{"formula": "GdI4", "sg": "C2/m", "xc": "r2SCAN", "density [g/cm³]": 3.55, "energy above competing phases [meV/atom]": 38, "cohesive energy [eV/atom]": 3.07}